Simulation summary

formula	system	functional	remark	shortest bond from adsorbate N to surface Ru [Å]	largest change in Si-N bond length on adsorption [Å]	largest change in C-N bond length on adsorption [Å]	largest change in Si-H bond length on adsorption [Å]
SiH(NMe2)3 adsorbed on bare Ru(0001)	molecularly adsorbed at 0.99 per nm²	r2SCAN+rVV10	at best metastable, as a reacted form is lower in r2SCAN+rVV10	2.23	0.090	0.041	0.031